monoclinic Co3O3(OH) (Pm) / r²SCAN+U (remark: the magnetic order is undecided) / largest local moment: 2.84 μ_B / spontaneous magnetization: 0.31 T / energy by which FM order is favored over the best competing order: -87 meV per magnetic atom